Simulation summary

With PBEsol on r2SCAN+rVV10 geometries, we obtain for a wurtzite Zn0.67Mg0.33O(0001) capacitor with Re(0001) electrodes under short-circuit boundary conditions (t = 8 cation layers, cation-ordered alloy (minority species in zigzag chains), Re (hcp) strained to lattice-match the film, monodomain state) (remark: the same calculation in HSE06 missed its lab check; an interface reacted; a band edge is near the Fermi level in r2SCAN+rVV10, so carriers may spill into the film) an electron barrier Φ_e at the interface with negative bound polarization charge of -0.61 eV, an electron barrier height for polarization directed toward the interface of 0.20 eV, a hole Schottky barrier height with polarization pointing away from the interface of 2.22 eV and a hole SBH at the interface on the head side of the polarization vector of 1.42 eV.

With rev-vdW-DF2, we obtain for solid C8H20Sb2 (SMILES C[CH2][Sb]([CH2]C)[Sb]([CH2]C)[CH2]C) (molecular crystal, space group P21/c, 4 formula units per primitive cell) (remark: this method missed its lab check on differences between like compounds; the crystal's bond lengths may be wrong, to judge by measurements; the crystal's structure is less sure, from a coarse mesh) a zero-point energy difference (gas − solid) of -0.4 kJ mol⁻¹.

Calculations on the silver interstitial in Hf (P63/mmc) with r2SCAN meta-GGA yield an Ag site moment, m(Ag) of 0 μB, a trace of the relaxation volume tensor of 22.9 Å³ and a d_min(Ag-Hf) of 2.49 angstrom.

Calculations on an O atom (bonded to 2 Ga and 1 Zn; 3.84 Å from the defect) (the lower in coupling of 2 such) at interstitial H (charge +1; as a hydroxyl; nearest metals Ga at 2.4 Å, Ga at 2.5 Å, Ga at 2.9 Å, Ga at 3.0 Å and Ga at 3.0 Å) in amorphous Ga-Zn oxide (Ga:Zn = 5:1) with LAK on r2SCAN geometries (remark: such values missed their lab check; a learned potential made the glass) yield a C_Q(¹⁷O) of 3.83 MHz.